First-principles data

Calculations on CaAgSi₃ (I4mm) with DFT-PBEsol yield a lowest optical phonon at the zone centre (negative if imaginary) of 95.08 cm⁻¹, a resistivity from phonons at 300 K (in the basal plane) of 17.38 μΩ cm, a resistivity from phonons at 300 K (along c) of 83.18 μΩ cm, an electron-phonon coupling constant λ of 0.629 and an electrons' mean free path at 300 K of 7.432 nm.